Formula  Theory  Minimum bond length from adsorbed-species carbon to surface silicon [Å]  Minimum bond length from adsorbed-species carbon to surface nickel [Å]  max. C-C bond length (adsorbate) [Å]  Longest carbon-hydrogen bond length in the adsorbate [Å]
CHCHCCC* on Ni/Si-terminated NiSi(111)  rev-vdW-DF2  1.86  2.00  1.45  1.10